Q: What does r²SCAN+rVV10 give for the reaction Si-H + HCl → Si-Cl + H2 of one molecule with one Si-H bond in a-Si:H with 10 at.% H (H12Si108 model) (at one 1.5 Å bond picked as typical, with the attacked Si bonded to H at 1.50, Si at 2.33, Si at 2.35 and Si at 2.48 Å, and the leaving H to 1 Si, at the transition state) (remark: a learned potential made the glass)?
A: The q_Bader(attacked Si) is 0.12 e, the leaving H Bader charge is -0.23 e, the Bader charge of the chlorine from the molecule is -0.66 e and the net atomic charge of the transferred H from Bader analysis is 0.13 e.